[PBEsol] Al2 Ti3 W3 [R32]: calculated E_g = 0.00 eV
[PBEsol] Ag1 Mg1 Sr1 [Pnma], (1 0 0)-oriented surface, film thickness 7.7 Å: WF = 3.39 eV
[PBEsol] In1 Pt5 [P-62m]: electronic DOS in a window of about ±0.4 eV centered on the Fermi energy = 1.003 states/eV per atom
[r2SCAN-L] Ir3 O8 Ru1 [R-3], Ru_{Ir} (q = 0) defect, vs. pure elements, 24 atoms/cell (remark: doubtful: it includes the strain energy of another functional's geometry): ΔE_f = -1.02 eV
[r2SCAN] As1 S2 Sc4 Se1 [Cmmm]: electronic DOS in a window of about ±0.4 eV centered on the Fermi energy = 0.488 states/eV per atom, mixing energy relative to Sc4AsSe3 and Sc4AsS3 in the Cmmm structure = 9.648 meV atom⁻¹
[PBEsol] Cr1 Cs4 S4 [I-42m]: largest local spin magnetic moment μ_spin = 1.851 μ_B
[rVV10] As1 Ge3 P2 [C2/m]: conduction-band effective mass = 0.14 m0
[HSE06] Ca2MoO5 [C2]: unit-cell edge length a = 10.46 Å, unit-cell edge length b = 4.361 Å, lattice parameter c = 6.427 Å